baddeleyite (ZrO2), hafnium dopant on a zirconium site next to a nitrogen dopant on an oxygen site, net charge +2, oxygen site of coordination number 3, defect symmetry C1 | HSE06 at r2SCAN's lattice | d(N–O) at the defect: 1.370 Å
rutile GeO2, nitrogen dopant on an oxygen site next to an oxygen vacancy, q = +4, point group C1, approximately Cs | PBEsol at r2SCAN's lattice | d(N–O) at the defect: 1.315 Å